Calculated properties

crystal & symmetry & case & theory & remark & highest Γ-point phonon frequency [cm-1] \\
\hline
C$_{4}$Br$_{6}$ & C2/m & - & MACE-MPA-0+D3(BJ) (machine-learned potential) & doubtful: it relaxed to a cell whose proportions differ from the given one's by over 8%; without LO-TO splitting & 2022 \\
CoPd2Ni9 & P4/mmm & - & MACE-MPA-0 (machine-learned potential) & without LO-TO splitting & 255 \\
RbNaTa$_{2}$O$_{6}$ & Amm2 & - & GGA-PBEsol & without LO-TO splitting & 859 \\
MgTiAu4 & Cmmm & - & GGA-PBEsol & without LO-TO splitting & 266 \\
MgGa3 & Pm-3m & - & PET-OMat-S (machine-learned potential) & without LO-TO splitting & 205 \\
Mg3La3Pt2Ag & P-62m & - & PET-OMat-S (machine-learned potential) & without LO-TO splitting & 234 \\
Cs$_{3}$TaO$_{2}$S$_{2}$ & Imm2 & - & PET-MAD-S 1.6 (machine-learned potential) & doubtful: it relaxed to a cell whose proportions differ from the given one's by over 8%; without LO-TO splitting & 842 \\
Sn$_{3}$Pb$_{5}$O$_{8}$ & Cm & - & MACE-MPA-0 (machine-learned potential) & without LO-TO splitting & 441 \\
C$_{18}$H$_{10}$Cl$_{2}$N$_{2}$O$_{4}$ & P2$_{1}$/c & at 1.5 GPa & rVV10 & without LO-TO splitting & 3181 \\
CoCuAl2 & P4/mmm & - & PET-OMat-S (machine-learned potential) & without LO-TO splitting & 354 \\
Pb$_{6}$SnS$_{3}$Se$_{4}$ & Cm & - & MACE-MPA-0 (machine-learned potential) & without LO-TO splitting & 218 \\
Hf$_{6}$Bi$_{2}$As & P-62m & - & GGA-PBEsol & without LO-TO splitting & 272 \\
Nb5MnAu4 & P4/mmm & - & GGA-PBEsol & without LO-TO splitting & 218 \\
PtPd$_{3}$Ni$_{4}$ & I4/mmm & - & EAM (force field) & without LO-TO splitting & 256 \\
Ti5TaSiC3 & P3m1 & - & PET-OMat-S (machine-learned potential) & without LO-TO splitting & 665 \\
BaSrSnS$_{4}$ & I4mm & - & SevenNet-l3i5 (machine-learned potential) & without LO-TO splitting & 317 \\
In$_{2}$B$_{2}$P$_{3}$As & P3m1 & - & PET-MAD-S 1.6 (machine-learned potential) & without LO-TO splitting & 829 \\
Lu$_{2}$ZnGe$_{2}$ & Immm & - & HSE06 & without LO-TO splitting & 225 \\
InAsS & C2/m & - & rev-vdW-DF2 & without LO-TO splitting & 286 \\
BaIn$_{3}$ & Pm-3m & - & r²SCAN & without LO-TO splitting & 118 \\
SrLi$_{2}$O$_{2}$ & I4$_{1}$/amd & - & MACE-MPA-0 (machine-learned potential) & without LO-TO splitting & 732 \\
Ca$_{7}$Bi$_{3}$O$_{2}$ & I4/mmm & - & MACE-MPA-0 (machine-learned potential) & without LO-TO splitting & 250 \\
HfIn2F8 & C2/m & - & PET-MAD-S 1.6 (machine-learned potential) & without LO-TO splitting & 627 \\
UV$_{2}$ & Fd-3m & +3% uniaxial strain along [001] & GGA-PBEsol & without LO-TO splitting & 340 \\
NiZn$_{2}$In & P6$_{3}$/mmc & - & PET-OMat-S (machine-learned potential) & without LO-TO splitting & 223 \\
Ga4Al3P2As5 & R3m & - & PET-OMAD-S (machine-learned potential) & without LO-TO splitting & 439 \\
Co3PtAl4 & Pmmm & - & GGA-PBEsol & without LO-TO splitting & 382 \\
Ti$_{3}$Ir$_{2}$NiIn$_{2}$Si & Amm2 & - & SevenNet-l3i5 (machine-learned potential) & without LO-TO splitting & 352 \\
Rb$_{2}$Li$_{2}$HfTe$_{4}$ & C2/m & - & PET-OMat-S (machine-learned potential) & without LO-TO splitting & 353 \\
Ru$_{4}$IrPdGe$_{2}$ & P-4m2 & - & SevenNet-l3i5 (machine-learned potential) & without LO-TO splitting & 203 \\
C$_{14}$H$_{16}$Cu$_{2}$N$_{8}$S$_{4}$ & P-1 & at 1 GPa & CHGNet 0.3.0+D3(BJ) (machine-learned potential) & without LO-TO splitting & 3305 \\
Mn3NbZn8 & P3m1 & - & PET-OMat-S (machine-learned potential) & without LO-TO splitting & 326 \\